cubic diamond (C), cobalt at a substitutional site (CoC), charge -2, spin 3/2, about Td symmetry, nucleus: C with 4 C at 1.54 to 1.56 Å, 2.95 Å from the atom with the most spin, mean of 12 alike
functional: r2SCAN on HSE06 geometries
remark: in a test radical the isotropic part was over 25% off the all-electron value
isotropic ¹³C hyperfine coupling a: 2.91 MHz
axial ¹³C hyperfine coupling b (A∥ = a + 2b): 0.47 MHz

4H-SiC in P63mc, B on C's site next to Mg on Si's site, 4H polytype, charge 0, spin 1/2, on the hexagonal site of Si and the quasi-cubic site of C, about C1 symmetry, nucleus: C with 3 Si at 1.83 to 1.85 Å and 1 Mg at 2.07 Å, 3.43 Å from the atom with the most spin
functional: r2SCAN on HSE06 geometries
remark: this charge is never the stable one; in a test radical the isotropic part was over 25% off the all-electron value
isotropic ¹³C hyperfine coupling a: 15.8 MHz
axial ¹³C hyperfine coupling b (A∥ = a + 2b): 10.6 MHz